* Si3H8 adsorbed on Ru/Si-terminated CsCl-type RuSi(110) precovered with 2.1 tmm per nm², 0.97 nm² cell, tmm: trimethylenemethane: rev-vdW-DF2 (remark: an adsorbate has partly split; it may split as it lands) net atoms-in-molecules (AIM) charge of the adsorbate 0.47 e, ΔWF on adsorption 0.11 eV, highest harmonic wavenumber of the adsorbate 2102 cm-1